Simulation summary

r²SCAN gives Cr at the Σ5 (001) twist boundary in face-centred cubic Rh (replacing the most tightly squeezed rhodium atom, one solute atom for every 0.72 nm²) (remark: this method missed its lab check) a dopant or impurity segregation energy, bulk Rh substitutional site as zero (negative if trapped) of 0.00 eV.